DFT results

## pristine MgO(100), surface Mg atom (bonded to 5 O, and to N of the adsorbate; 0.2 Å above the adsorbate-free surface's top heavy atom; one of 3 alike) beside intact adsorbed Hf(NMe2)4, areal coverage of 0.71 per square nanometer
r²SCAN on r²SCAN+rVV10 geometries results
ground-state partial charge on Mg from Bader analysis: 1.68 e
Q_Bader of Mg (final state, incl. core-hole charge): 2.25 e
peak-to-peak variation of the initial-state magnesium 2p3/2 shift among like atoms: 0.07 eV